First-principles data

At the PBEsol level, GeSi5C2 (space group P3m1) shows a density of states within about 0.2 eV of the Fermi level of 0.262 states/eV per atom.
According to rVV10, ZrPtSe₃Te (space group P3m1) has a density of states within about 0.2 eV of the Fermi level of 0.221 states/eV per atom, a shear modulus (Hill average) of 23.01 GPa, a Young's modulus (Hill average) of 57.74 GPa, an elastic constant C11 of 111.8 GPa, an elastic constant C12 of 32.76 GPa and an elastic constant C13 of 18.75 GPa.
According to HSE12s, AgCu₂InS₄ (space group I4̄2m) (on the lattice of AgCu2GaS4) has a density of states within about 0.2 eV of the Fermi level of 0.520 states/eV per atom.
According to LDA, GaTe (space group R-3m) (+1.5% uniaxial strain along [11-20]) has a density of states within about 0.2 eV of the Fermi level of 0.034 states/eV per atom, an energy relative to the unstrained cell of 1.377 meV/atom and a uniaxial stress, positive in tension of 0.964 GPa.
At the OFR2 level, Ba₂ErPO₆ (space group Fm3̄m) shows a density of states within about 0.2 eV of the Fermi level of 0.734 states/eV per atom, a spin polarisation near the Fermi level of -100 % and a largest spin moment on one atom of 2.809 μB.
According to BLYP, D022 VNi₃ (space group I4/mmm) has a density of states within about 0.2 eV of the Fermi level of 0.761 states/eV per atom and a mean Fermi velocity of 2.541 10⁵ m/s.
At the HSEsol level, Mg₃Y₃ZnSi₂ (space group P6̄2m) shows a density of states within about 0.2 eV of the Fermi level of 0.420 states/eV per atom.
At the revTPSS level, cobalt monoboride (space group P6₃/mmc) (on the lattice of PtB) shows a density of states within about 0.2 eV of the Fermi level of 0.578 states/eV per atom, a mean Fermi velocity of 1.303 10⁵ m/s and a largest spin moment on one atom of 0.000 μB.
According to HSE06, MgScPt (space group Cmcm) (-4.5% biaxial strain in the (001) plane, other dimensions held) has a density of states within about 0.2 eV of the Fermi level of 0.460 states/eV per atom, an energy relative to the unstrained cell of 66.75 meV/atom and a mean in-plane stress, positive in tension of -14.31 GPa.
According to HSE06, MoVP (space group P6̄2m) (on the lattice of NbVP) has a density of states within about 0.2 eV of the Fermi level of 0.564 states/eV per atom.
According to r2SCAN, AgCoSe2 (space group I-42d) has a density of states within about 0.2 eV of the Fermi level of 0.842 states/eV per atom and a largest spin moment on one atom of 2.192 μB.
According to r2SCAN, Ca3GaN3 (space group P4/mmm) has a density of states within about 0.2 eV of the Fermi level of 0.196 states/eV per atom.
At the r²SCAN+rVV10+SOC level, Au5Cu4 (space group I4/mmm) shows a density of states within about 0.2 eV of the Fermi level of 0.266 states/eV per atom.
At the PBEsol level, TaNi₂Cu (space group Pmmm) shows a density of states within about 0.2 eV of the Fermi level of 0.732 states/eV per atom, a mean Fermi velocity of 3.518 10⁵ m/s, a shear modulus (Hill average) of 62.95 GPa, a Young's modulus (Hill average) of 172.1 GPa, a Poisson's ratio (Hill average) of 0.367 and a longitudinal speed of sound in a polycrystal of 4.968 km/s.
According to optB88-vdW, InAlSb2 (space group Cmmm) (remark: doubtful) has a density of states within about 0.2 eV of the Fermi level of 0.481 states/eV per atom and a mean Fermi velocity of 8.261 10⁵ m/s.
According to SOGGA11, Ta₃CN₂ (space group Cm) has a density of states within about 0.2 eV of the Fermi level of 0.466 states/eV per atom.
According to OFR2, FeTe (space group Fm-3m) (remark: not the ground state) has a density of states within about 0.2 eV of the Fermi level of 2.393 states/eV per atom, a mean Fermi velocity of 1.854 10⁵ m/s, a spin polarisation near the Fermi level of -80.78 % and a largest spin moment on one atom of 2.831 μB. When FeTe (P4/nmm) is measured, the ordered moment is 2.3 μB (for Fe, approximate).
According to r2SCAN, Sc2ZrIn (space group P4/mmm) (-2% biaxial strain in the (001) plane) has a density of states within about 0.2 eV of the Fermi level of 0.873 states/eV per atom, a mean Fermi velocity of 3.000 10⁵ m/s and a mean in-plane stress, positive in tension of -1.339 GPa.
According to PBEsol, Sc₂TiAlN (space group P4/mmm) has a density of states within about 0.2 eV of the Fermi level of 0.647 states/eV per atom, a shear modulus (Hill average) of 94.36 GPa, a Young's modulus (Hill average) of 228.6 GPa, an elastic constant C11 of 263.1 GPa, an elastic constant C12 of 40.96 GPa and an elastic constant C13 of 75.98 GPa.
According to HSE06, AuAl (space group Pm3̄m) (on the lattice of PdAl) has a density of states within about 0.2 eV of the Fermi level of 0.231 states/eV per atom and a mean Fermi velocity of 12.29 10⁵ m/s.
According to HISS, NiGa (space group Cmcm) (on the lattice of NbGa) has a density of states within about 0.2 eV of the Fermi level of 0.284 states/eV per atom and a mean Fermi velocity of 8.533 10⁵ m/s.
At the WC level, WIr2 (space group Cmcm) shows a density of states within about 0.2 eV of the Fermi level of 0.572 states/eV per atom.
According to r2SCAN, ZnV2Ga4 (space group I4/mmm) has a density of states within about 0.2 eV of the Fermi level of 0.428 states/eV per atom.
At the HSE12s level, CoGe2 (space group Pnnm) shows a density of states within about 0.2 eV of the Fermi level of 0.261 states/eV per atom.